DFT results

Compound  Space group  Theory  K_0 [GPa]
hexagonal S2TeZn3  P63mc, No. 186  SevenNet-l3i5 (machine-learned potential)  56